Simulation summary

| crystal | system | method | remark | core-level Zn 2p3/2 binding energy (from the vacuum level of the adsorbate-free surface, calibrated to one measured line) [eV] |
|---|---|---|---|---|
| hydroxylated wurtzite ZnO(0001), with 5.6 bridging OH per nm² | surface Zn atom (bonded to 3 O, and to Cl of the adsorbate; 1.4 Å below the adsorbate-free surface's top heavy atom) beside reacted Cl2 (split into Cl (on Zn) and Cl (on O and Zn)), coverage 0.92 per nm² | HSE06 ΔSCF on r2SCAN+rVV10 geometries | its lab check passed, but had no case like this; the slab has an unscreened polarization field; the slab's own field lowers the top's lines by roughly 0.2 eV against the substrate's; its calibration, in a metal, may not carry over; other products may be lower | 1024.54 |